| compound | method | remark | energy change for attachment to the step from the lower terrace, relative to the terrace site [eV] |
|---|---|---|---|
| one adsorbed tungsten atom at a step with a triangular microfacet (B type) on the (111) surface of aluminum | GGA-PBEsol | the adatom is metastable, as it's lower once it enters or rearranges the surface; the adatom is partly embedded, or the surface buckles under it | -2.046 |
| a single Co adatom at a close-packed step of Au(100) | GGA-PBEsol | - | -0.186 |
| a single Cr adatom at a close-packed step of Ag(100) | r2SCAN+rVV10 | - | -0.397 |
| single adatom of Ag at a step of type A (square microfacet) on Ir(111) | RPBE | - | -0.544 |
| lone W adatom at a step of Ta(110) whose edge runs along a close-packed row | RPBE | - | -1.105 |
| a single Bi adatom at a close-packed step of Cu(100) | GGA-PBEsol | - | -0.370 |
| lone Al adatom at a step of Pt(100) whose edge runs along a close-packed row | GGA-PBEsol | - | -0.194 |
| lone Ru adatom at a step of V(110) whose edge runs along a close-packed row | RPBE | - | -0.537 |